Simulation summary

Task: estimate the r²SCAN result for an O atom (bonded to 1 In and 2 Ga; 3.14 Å from the defect) at an O vacancy (charge +2; the missing O was bonded to 2 In and 1 Ga; nearest metals In at 2.1 Å, In at 2.7 Å, Ga at 3.0 Å, Ga at 3.1 Å and Ga at 3.2 Å) in a-InGaO (In:Ga = 1:1) (remark: such values missed their lab check; a learned potential made the glass; includes a lasting rearrangement of the glass).
Answer: quadrupole coupling C_Q of ¹⁷O -4.98 MHz and field-gradient asymmetry η 0.81

Task: estimate the r2SCAN with HSE06 band edges result for the Pb_Si defect in alpha-trisilicon tetranitride (on the 6c site with 4 N neighbours at a mean 1.74 Å) (remark: such peaks were too low in GaN).
Answer: emission peak if radiative (electron capture at charge -1) 2.33 eV

Task: estimate the HSE06 on r2SCAN geometries result for an In atom (bonded to 5 O; 3.98 Å from the defect) at an O vacancy (charge 0; the missing O was bonded to 2 In, 1 Ga and 1 Zn; nearest metals In at 1.5 Å, In at 1.7 Å, Ga at 2.3 Å, Zn at 2.9 Å and Ga at 3.4 Å) in amorphous indium gallium zinc oxide with an atomic ratio of In:Ga:Zn = 3:1:2 (remark: such values missed their lab check, which had only other elements; a learned potential made the glass; includes a lasting rearrangement of the glass).
Answer: quadrupole coupling C_Q of ¹¹⁵In -239 MHz

Task: estimate the GGA-PBEsol result for TiO₂ in the anatase structure ((100) film at +3% biaxial strain, space group Imma, the ideal anatase cell's axes, single domain at 0 K and fixed strain) (remark: the same calculation in r2SCAN+rVV10 missed its lab check).
Answer: permittivity between fields of ±1 MV/cm (normal to the film) 47.9, polarization induced by 1 MV/cm (normal to the film) 4.16 μC/cm² and energy density stored at 1 MV/cm (normal to the film) 2.07 J/cm³

Task: estimate the HSE result for C on O's site next to Ge on Si's site in α-quartz SiO2 [P3221] (charge 0, spin 1, about C1 symmetry) (remark: such values missed their lab check; not corrected for spin contamination).
Answer: zero-field splitting D (spin-spin part only) 24155 MHz and size of the zero-field splitting E (spin-spin part only) 414 MHz

Q: What does transition-state theory on ωB97M-V//r2SCAN+rVV10 give for tetrakis(tert-butoxo)hafnium adsorbed on amorphous Al2O3 with 7.2 OH per nm² (2.22 nm² cell, gas at 10 Pa) (remark: not checked against measurements; includes a surface proton's move; one patch of a glass that a learned potential made; the slab has a lower form)?
A: The log10 of the equilibrium fractional coverage by the intact molecule, ignoring reactions (250 °C) is 0.0.

Task: estimate the optB86b-vdW result for a van der Waals homobilayer of SnS₂ (twist angle θ = 0°, AbC BcA stacking) (sites lettered from the bottom, anions in capitals) (remark: not checked against measurements; sensitive to the choice of valence shells).
Answer: energy relative to AbC AbC stacking 15.01 meV per unit cell and interlayer spacing between the facing atomic planes 3.045 Å

Q: What does rev-vdW-DF2 give for the reaction ZrI3* → ZrI2* + I* on Si-terminated ZrSi2(021) (axes c < a < b) (remark: this method puts whole depositions too far uphill)?
A: The reaction energy (each species adsorbed separately) is -0.17 eV.

Task: estimate the r2SCAN with semicore states result for an In atom (bonded to 5 O at 2.08 to 2.28 Å) in amorphous indium gallium zinc oxide with an atomic ratio of In:Ga:Zn = 2:2:1 (defect-free, quenched sample 1) (remark: such values missed their lab check, which had only other elements; a learned potential made the glass).
Answer: quadrupole coupling C_Q of ¹¹⁵In -277 MHz

Q: What does r²SCAN give for an adsorbed Al atom on the Al termination of D0_22-ordered Al₃V(101) (ideal cut, lowest-energy termination) (remark: not checked against measurements; uses lower magnetic states in which it wasn't relaxed; this ideal face wouldn't be stable in equilibrium)?
A: The effective formation energy (against the bulk, stoichiometric crystal at 300 °C) is -0.47 eV.

Q: What does LDA give for O-deficient perovskite SrTiO₃ with 1 O-site vacancy and 2 O-site N per 8 f.u. (lowest arrangement found, stress-free, space group P1, pseudocubic axes a ≤ b ≤ c) (remark: the same calculation in PBEsol on the r2SCAN+rVV10 structure missed its lab check)?
A: The optical permittivity along a is 6.26, the optical permittivity along b is 6.32 and the optical permittivity along c is 6.59.

Task: estimate the r²SCAN result for a Zn_Si-Hᵢ pair in elemental silicon-I (charge -1) (remark: such values missed their lab check; one k-point can split like atoms by about 0.3 eV; the frozen core may make Si's shifts 10 to 20% too large).
Answer: initial-state Si 2p binding-energy shift from the perfect crystal (mean over 3 atoms 4.1 Å from the defect's centre) -0.39 eV, initial-state Si 2p binding-energy shift from the perfect crystal (mean over 2 atoms 4.2 Å from the defect's centre) -0.19 eV and initial-state Si 2p binding-energy shift from the perfect crystal (mean over 2 atoms 4.3 Å from the defect's centre) -0.37 eV

Q: What does HSE give for fluorine incorporated in place of oxygen in an amorphous oxide of In, Ga and Zn in the atomic ratio 2:1:3 (at an O site originally bonded to Zn at 1.85 Å, Zn at 2.10 Å, In at 2.15 Å) (remark: a learned potential made the glass; not checked against measurements; one site in one model; includes a lasting rearrangement of the glass)?
A: The transition level below conduction band (+1/-1) is -1.21 eV.

Q: What does r²SCAN give for a Zn atom (bonded to 4 O; 2.91 Å from the defect) at interstitial H (charge -1; as H on metal; nearest metals Ga at 1.6 Å, Ga at 2.6 Å, In at 2.7 Å, Zn at 2.9 Å and Ga at 3.0 Å) in a-InGaZnO₄ (remark: such values missed their lab check; a learned potential made the glass; usually not the lowest form at this charge)?
A: The quadrupole coupling C_Q of ⁶⁷Zn is -21.7 MHz and the field-gradient asymmetry η is 0.81.

Task: estimate the r²SCAN result for migration of the As interstitial in hafnium dioxide [Pca2₁] (path: the lowest for long-range travel along one line, charge -1) (remark: a rival form or path lies close; not checked against measurements).
Answer: lowest principal value of the saddle's elastic dipole less the ground state's orientation average (positive if it expands the crystal) -18.4 eV, middle principal value of the saddle's elastic dipole less the ground state's orientation average (positive if it expands the crystal) -4.6 eV and highest principal value of the saddle's elastic dipole less the ground state's orientation average (positive if it expands the crystal) 8.0 eV

Task: estimate the r2SCAN+rVV10 result for SiH2(NEt2)2 adsorbed on hydroxylated rutile SnO2(110), with 4.7 terminal OH and 4.7 bridging OH per nm² (coverage 0.58 per nm², intact) (remark: not checked against measurements; the gap nearly closes, so it's sensitive to the cell and method; depends on the slab's thickness; at best metastable, as a reacted form is lower in r2SCAN+rVV10).
Answer: adsorption energy (negative if bound) -0.88 eV

Task: estimate the r2SCAN+rVV10//rev-vdW-DF2 result for AlO on the (111) surface of molybdenum (remark: the same calculation in rev-vdW-DF2 missed its lab check).
Answer: formation energy (against Al(s), H2O(g) and H2(g)) -2.89 eV

Q: What does LAK on r2SCAN geometries give for a Ga atom (with a share of the trapped electrons; neighbours O at 1.90, 1.96 and 1.99 Å; nearest metal Ga at 2.49 Å; 1.62 Å from the defect) at an O vacancy (charge 0; the missing O was bonded to 3 Ga; nearest metals Ga at 1.6 Å, Ga at 1.6 Å, Ga at 3.0 Å, Ga at 3.1 Å and Ga at 3.8 Å) in a-Ga₂O₃ (remark: such values missed their lab check; a learned potential made the glass)?
A: The quadrupole coupling C_Q of ⁷¹Ga is -25.9 MHz and the field-gradient asymmetry η is 0.28.

Q: What does rev-vdW-DF2//r2SCAN+rVV10 give for the reaction H2O(g) → O(surface) + H2(g) on originally adsorbate-free diamond(100) with rows of non-buckled dimers in 2×1 order, with 1.0 O nm⁻² added by adsorption (1.01 nm² cell) (remark: r2SCAN+rVV10 missed its lab check on metals; r2SCAN+rVV10's magnetism here may be an artefact)?
A: The mean reaction energy (from zero up to this coverage) is 0.22 eV.

Task: estimate the r²SCAN result for an O atom (bonded to 4 In; 2.64 Å from the defect) at an O vacancy holding two H (charge 0; as two H on metals; the missing O was bonded to 2 In and 1 Zn; nearest metals In at 2.0 Å, Zn at 2.3 Å, In at 2.4 Å, Ga at 2.8 Å and Ga at 3.4 Å) in amorphous In-Ga-Zn oxide (In:Ga:Zn = 3:2:1) (remark: such values missed their lab check; a learned potential made the glass).
Answer: quadrupole coupling C_Q of ¹⁷O 2.92 MHz and field-gradient asymmetry η 0.38

Q: What does a collision-limit estimate on PBE0-D3(BJ) give for the gas-phase reaction Sn(MeCp)2 → Sn(MeCp) + MeCp (remark: not checked against measurements)?
A: The log10 of an upper bound on the high-pressure rate constant in s⁻¹ (200 °C) is -7.3, the log10 of an upper bound on the high-pressure rate constant in s⁻¹ (300 °C) is -2.5 and the log10 of an upper bound on the high-pressure rate constant in s⁻¹ (400 °C) is 1.0.

Q: What does LDA give for Mg-Ta co-doped wurtzite AlN with 16.7% Mg and 8.33% Ta on the cation sites ((0001) film at +3% biaxial strain, one quasi-random Al36Mg8Ta4N48 cell) (remark: the same calculation in r2SCAN+rVV10 missed its lab check)?
A: The electromechanical coupling kt² is 33.0 %.

Q: What does HSE06 on r2SCAN geometries give for an In atom (bonded to 4 O and 1 H; to 5 O without the defect; 1.90 Å from the defect) at an O vacancy holding one H (charge +1; as H on metal; the missing O was bonded to 1 In and 2 Ga; nearest metals Zn at 2.0 Å, In at 2.3 Å, Ga at 2.7 Å, Ga at 3.1 Å and Ga at 3.4 Å) in amorphous indium gallium zinc oxide with an atomic ratio of In:Ga:Zn = 1:4:1 (remark: such values missed their lab check, which had only other elements; a learned potential made the glass; includes a lasting rearrangement of the glass)?
A: The quadrupole coupling C_Q of ¹¹⁵In is -101 MHz.

Q: What does PBEsol on HSE06 geometries give for the Oᵢ defect in 4H-carborundum (4H polytype, charge +1, spin 1/2, about Cs symmetry, nucleus: O with 1 C at 1.39 Å and 2 Si at 1.76 Å, part of the defect, 1.39 Å from the atom with the most spin)?
A: The isotropic ¹⁷O hyperfine coupling a is 0.12 MHz, the axial ¹⁷O hyperfine coupling b (A∥ = a + 2b) is -9.47 MHz, the quadrupole coupling eQVzz/h of ¹⁷O is 9.52 MHz and the net spin on the atom (in its Voronoi cell) is 0.052 electrons.